formula  symmetry  case  theory  remark  result
LiLa5Si4ON10  P1, No. 1  -  r2SCAN meta-GGA  -  net moment 0.00 μB/atom
CuZnGaSe3  C222_1, No. 20  -  r²SCAN+rVV10  -  shear modulus 31 GPa; Young's modulus 82 GPa
Ta4MoC4  I4/m  -  r2SCAN meta-GGA  -  shear modulus 195.5 GPa; Young's modulus 479 GPa
TiAs(10-12) surface  P6_3/mmc, No. 194  -  r2SCAN meta-GGA  -  surface energy 1.37 J/m2
Ca3Ga2N4  I4_1/acd, No. 142  -  HSE06 hybrid DFT  -  net moment 0.00 μB/atom
Ra2MnS3  Pnma  temperature: 300, mass of: Ra, mass: 87.6  Boltzmann equation in r²SCAN+rVV10, with Ra's mass set to 87.6  without scattering by spins  lattice thermal conductivity along b at 300 K by the Boltzmann equation in r2SCAN, with one element's mass changed 3.62 W/(m K); lattice thermal conductivity along c at 300 K by the Boltzmann equation in r2SCAN, with one element's mass changed 2.01 W/(m K)
Ti3ON3  I-43m  -  r2SCAN meta-GGA  -  shear modulus 126 GPa; Young's modulus 305 GPa
LiV(HAsO4)(AsO4)  Pc, No. 7  -  r²SCAN+U  without scattering by spins  lattice thermal conductivity along a at 300 K by the Boltzmann equation in r2SCAN+U 3.33 W/(m K); lattice thermal conductivity along b at 300 K by the Boltzmann equation in r2SCAN+U 2.44 W/(m K); lattice thermal conductivity along c at 300 K by the Boltzmann equation in r2SCAN+U 2.65 W/(m K); lattice thermal conductivity in its best direction at 300 K by the Boltzmann equation in r2SCAN+U 3.33 W/(m K); mean lattice thermal conductivity with one isotope of each element at 300 K by the Boltzmann equation in r2SCAN+U 2.79 W/(m K)
Ag2Au2In(22-1) surface  C2/c, No. 15  -  r2SCAN meta-GGA  -  work function 4.52 eV
LuSF  R-3m, No. 166  -  HSE06 hybrid DFT  -  highest vibration at Γ, without the longitudinal shift, in HSE06 460 cm⁻¹; scattering efficiency of the strongest Raman line above 50 cm⁻¹ in HSE06 190.9 10⁻⁹ per cm and steradian; scattering efficiency of all the Raman lines above 50 cm⁻¹, longitudinal ones aside, in HSE06 234.9 10⁻⁹ per cm and steradian; share of the strongest Raman line in the spectrum's area, in HSE06 81 %; frequency of the strongest Raman line in HSE06 218 cm⁻¹
Y2W2O7  I4_1/a, No. 88  -  r²SCAN+U  -  volume 12.5 Å³/atom
Pb3GeS4  Pmn21  -  r²SCAN+rVV10  -  volume 25.4 Å³/atom
GdCu2O4  C2/c  -  r²SCAN+U  -  largest atomic moment 6.89 μB; magnetisation 0.00 T; lead of parallel spins over the best other order -1 meV per magnetic atom
Na6SnBr8  Fm-3m, No. 225  -  r2SCAN meta-GGA  -  strongest infrared line 135 cm⁻¹; strength of the strongest infrared line 1209 km/mol per formula unit; strength per volume of all the infrared lines 3.93 km/mol per Å³; share of the strongest infrared line in the strength of all 72 %; highest vibration at Γ, without the longitudinal shift 195 cm⁻¹
Y2Te5  Cmcm, No. 63  -  Boltzmann equation in r²SCAN+rVV10  -  mean width of the phonons, as a share of their frequency, at 300 K by the Boltzmann equation in r2SCAN 1.64 %
SrLaIr  P2_1/m, No. 11  -  r²SCAN, with independent particles  -  film's extinction coefficient k at 365 nm 1.99; film's refractive index n at 365 nm 2.27
K2FeO4  Pnma  -  r²SCAN+U  -  shear modulus 15 GPa; Young's modulus 40 GPa
NaScSi2O6  C2/c, No. 15  -  GW (G0W0@r²SCAN)  -  computed band gap 8.70 eV
Zn2NCl(100) surface  Pna2_1, No. 33  -  r2SCAN meta-GGA  -  surface energy 0.73 J/m2
HfZrTaW3  R3m, No. 160  -  r2SCAN meta-GGA  -  computed band gap 0.00 eV
Hf3Zr2Si4  P41212  (201) surface  r2SCAN meta-GGA  -  surface energy 2.11 J/m2
Y4Ga4O11  P1, No. 1  -  strained cells' stresses (r²SCAN)  -  longitudinal modulus, as AMSET was given it 227 GPa
K2BeO2  P2_1/c, No. 14  -  r2SCAN meta-GGA  -  energy of formation -2.02 eV/atom
Sr2LaFe2O7  Cmme, No. 67  -  r2SCAN meta-GGA  -  volume 12.6 Å³/atom